Calculated properties

Calculations on one Mo atom on a perfect, vacancy-free 1H-MoSe2 ML sheet (freestanding) with RPBE on r2SCAN+rVV10 geometries (remark: not checked against measurements; a trap on the path costs more to leave; assumes that the spin changes freely) yield a barrier to pass through the sheet from where it lands of 0.57 eV. Calculations on single Ir adatom on a free-standing pristine 1T-PtSe2 monolayer with rev-vdW-DF2 on r2SCAN+rVV10 geometries (remark: not checked against measurements; may not be converged; a trap on the path costs more to leave) yield a barrier to pass through the sheet from where it lands of 0.79 eV. Calculations on Nb adatom on a free-standing 1H-MoSe2 monolayer with a V_Se2 column vacancy (top and bottom Se of the same column missing) with RPBE on r2SCAN+rVV10 geometries (remark: not checked against measurements; leaving the opening costs more) yield a barrier to pass through the sheet from where it lands of 2.33 eV. Calculations on lone Ca atom on a substrate-free pristine hexagonal bilayer SiO2 membrane with HSE06+rVV10 on r2SCAN+rVV10 geometries (remark: not checked against measurements) yield a barrier to pass through the sheet from where it lands of 1.57 eV. Calculations on Sn adatom on a free-standing 1H-WS2 monolayer with two neighbouring V_S2 column vacancies, top and bottom S missing in each with rev-vdW-DF2 on r2SCAN+rVV10 geometries (remark: not checked against measurements) yield a barrier to pass through the sheet from where it lands of 3.55 eV. Calculations on Zr/1H-NbS2 monolayer with one upper-face S monovacancy (one Zr atom, no substrate) with RPBE on rev-vdW-DF2 geometries (remark: not checked against measurements) yield a barrier to pass through the sheet from where it lands (from above) of 1.53 eV and a barrier to pass through the sheet from where it lands (from below) of 1.88 eV. With RPBE on r2SCAN+rVV10 geometries, we obtain for Sb adatom on a free-standing 1H-WS2 monolayer with a V_S2 column vacancy (top and bottom S of the same column missing) (remark: not checked against measurements) a barrier to pass through the sheet from where it lands of 4.97 eV. Calculations on 1T-SnS2 monolayer, free-standing, with adjacent upper-face and lower-face S vacancies at minimum separation and one Mo atom with rev-vdW-DF2 on r2SCAN+rVV10 geometries (remark: not checked against measurements) yield a barrier to pass through the sheet from where it lands of 1.29 eV.